Simulation summary

PBEsol on rescaled r²SCAN geometries run on Au (No. 225), bound vacancy–fluorine pair, F next to 12 Au, including the vacancy's formation, F taken from HF with release of H2 (remark: not checked against measurements) finished: energy of solution ΔE_sol (ZPE not included) = 2.15 eV
PBEsol on r²SCAN geometries run on Nb4N3 (No. 139), iridium atom occupying a niobium lattice site (IrNb), the lowest of the inequivalent sites, rich limits set by the pure elements or spontaneous vacancies, ignoring other compounds (remark: not checked against measurements) finished: Ir impurity formation energy in the Nb-rich limit, referenced to bulk Ir = 3.16 eV, Ir impurity formation energy in the N-rich limit, referenced to bulk Ir = 1.13 eV
DFT-r2SCAN run on Ta2N (P-31m), Zr on Ta's site (remark: not checked against measurements) finished: Zr impurity formation energy, referenced to bulk Zr and bulk Ta = -0.62 eV
DFT-r2SCAN run on WC (P-6m2), B trapped at a vacancy of W, B next to 2 C, including the vacancy's formation, B taken from α-rhombohedral B, removed W referred to the pure element (remark: not checked against measurements) finished: energy of solution ΔE_sol (ZPE not included) = 5.40 eV